{"compound": "HfCoGa5", "space_group": "P4/mmm, #123", "system": "under biaxial strain of +1% in the (001) plane", "method": "MACE-MPA-0 (machine-learned potential)", "energy relative to the unstrained cell [meV/atom]": 1.716, "mean in-plane stress, positive in tension [GPa]": 1.688}
{"compound": "ordered InSe0.75S0.25", "space_group": "P3m1, #156", "system": "under biaxial strain of +1% in the (0001) plane", "method": "LDA", "energy relative to the unstrained cell [meV/atom]": 1.426, "mean in-plane stress, positive in tension [GPa]": 0.813}
{"compound": "Cd5ZnS6", "space_group": "R3", "system": "-3% biaxial strain in the (0001) plane, other dimensions held", "method": "GGA-PBEsol", "remark": "doubtful", "energy relative to the unstrained cell [meV/atom]": 21.59}
{"compound": "Ga2AsBi", "space_group": "P-4m2, #115", "system": "under biaxial strain of -1.5% in the (110) plane", "method": "r²SCAN", "energy relative to the unstrained cell [meV/atom]": 3.455, "mean in-plane stress, positive in tension [GPa]": -1.412}
{"compound": "cubic SrTiO3", "space_group": "Pm-3m, #221", "system": "(001) plane strained biaxially by +2.4%, remaining dimensions unchanged", "method": "PBE+U", "energy relative to the unstrained cell [meV/atom]": 16.37, "mean in-plane stress, positive in tension [GPa]": 8.226}
{"compound": "WMoSSe3", "space_group": "P3m1", "system": "+1.6% uniaxial strain along [11-20], other dimensions held", "method": "PBE+D3(BJ)", "energy relative to the unstrained cell [meV/atom]": 2.859, "uniaxial stress, positive in tension [GPa]": 3.068}
{"compound": "ordered Cd0.75Hg0.25Te", "space_group": "Cm, #8", "system": "under biaxial strain of -0.5% in the (010) plane", "method": "Stillinger-Weber (force field)", "energy relative to the unstrained cell [meV/atom]": 0.407, "mean in-plane stress, positive in tension [GPa]": -0.378}
{"compound": "ordered PbSe0.25S0.75", "space_group": "Pm-3m, #221", "system": "(001) plane strained biaxially by +2.4%, remaining dimensions unchanged", "method": "PET-OMat-S (machine-learned potential)", "energy relative to the unstrained cell [meV/atom]": 12.49, "mean in-plane stress, positive in tension [GPa]": 2.813}
{"compound": "ordered Cd0.5Hg0.5S0.5Se0.5", "space_group": "P3m1, #156", "system": "under biaxial strain of -2% in the (0001) plane", "method": "GGA-PBEsol", "energy relative to the unstrained cell [meV/atom]": 6.347, "mean in-plane stress, positive in tension [GPa]": -1.825}
{"compound": "Na3As-type Na3Sb", "system": "under biaxial strain of +2.4% in the (11-20) plane", "method": "GGA-PBEsol", "energy relative to the unstrained cell [meV/atom]": 3.200, "mean in-plane stress, positive in tension [GPa]": 0.974}
{"compound": "InS", "system": "2D form, uniaxial ε = -2.4% along the shortest lattice translation", "method": "CHGNet 0.3.0 (machine-learned potential)", "energy relative to the unstrained cell [meV/atom]": 1.104, "uniaxial stress, positive in tension [N/m]": -0.407}
{"compound": "IrNi3Si4", "space_group": "Pm, #6", "system": "under biaxial strain of +1% in the (100) plane", "method": "GFN1-xTB (tight binding)", "remark": "doubtful: it relaxed to a cell whose proportions differ from the given one's by over 8%", "energy relative to the unstrained cell [meV/atom]": 1.356, "mean in-plane stress, positive in tension [GPa]": 1.236}
{"compound": "CaLaSn6", "space_group": "P4/mmm, #123", "system": "under biaxial strain of -2% in the (110) plane", "method": "PET-OMAD-S (machine-learned potential)", "energy relative to the unstrained cell [meV/atom]": 6.057, "mean in-plane stress, positive in tension [GPa]": -1.861}
{"compound": "InGaSeTe", "space_group": "R3m", "system": "+2.4% biaxial strain in the (0001) plane, other dimensions held", "method": "RPBE+D3", "energy relative to the unstrained cell [meV/atom]": 8.382, "mean in-plane stress, positive in tension [GPa]": 1.843}
{"compound": "Cs4InNbBr12", "space_group": "R-3m, #166", "system": "uniaxial strain ∥ [11-20]: +1.6%, transverse dimensions constant", "method": "PET-MAD-S 1.6 (machine-learned potential)", "energy relative to the unstrained cell [meV/atom]": 0.426, "uniaxial stress, positive in tension [GPa]": 0.233}
{"compound": "ordered CdSe0.5Te0.5", "space_group": "R3m, #160", "system": "under biaxial strain of -2% in the (0001) plane", "method": "revPBE+D3(BJ)", "energy relative to the unstrained cell [meV/atom]": 5.605, "mean in-plane stress, positive in tension [GPa]": -1.464}
{"compound": "TiW", "space_group": "Cmmm, #65", "system": "sheared by +1.2% between the [010] and [100] axes", "method": "PET-MAD-S 1.6 (machine-learned potential)", "energy relative to the unstrained cell [meV/atom]": 0.554, "shear stress [GPa]": 0.948}
{"compound": "ordered W0.75Mo0.25S2", "space_group": "P-6m2, #187", "system": "uniaxial strain ε = +1% along [1-100]", "method": "CHGNet 0.3.0+D3(BJ) (machine-learned potential)", "energy relative to the unstrained cell [meV/atom]": 0.648, "uniaxial stress, positive in tension [GPa]": 1.194}
{"compound": "MgGeN2", "space_group": "P3m1", "system": "+1% biaxial strain in the (0001) plane", "method": "GGA-PBE", "energy relative to the unstrained cell [meV/atom]": 2.066, "mean in-plane stress, positive in tension [GPa]": 2.833}
{"compound": "MgAu2Al", "space_group": "P63/mmc", "system": "-1% uniaxial strain along [0001]", "method": "GGA-PBE", "remark": "doubtful", "energy relative to the unstrained cell [meV/atom]": 0.876}
{"compound": "ordered Sn0.375Si0.625", "space_group": "Cmm2, #35", "system": "uniaxial strain ∥ [100]: +2%, transverse dimensions constant", "method": "GGA-PBEsol", "energy relative to the unstrained cell [meV/atom]": 3.475, "uniaxial stress, positive in tension [GPa]": 2.353}
{"compound": "Pb2SnSSe2", "space_group": "Immm, #71", "system": "uniaxial strain ε = +0.75% along [100]", "method": "GGA-PBEsol", "energy relative to the unstrained cell [meV/atom]": 0.266, "uniaxial stress, positive in tension [GPa]": 0.443}
{"compound": "ordered GaP0.25As0.25Sb0.5", "space_group": "Pm, #6", "system": "uniaxial strain ∥ [100]: +2.4%, transverse dimensions constant", "method": "GGA-PBEsol", "energy relative to the unstrained cell [meV/atom]": 3.789, "uniaxial stress, positive in tension [GPa]": 2.063}
{"compound": "B20 MnSi", "space_group": "P213, #198", "system": "under biaxial strain of +3% in the (111) plane", "method": "rSCAN", "remark": "doubtful", "energy relative to the unstrained cell [meV/atom]": 21.05, "mean in-plane stress, positive in tension [GPa]": 9.195}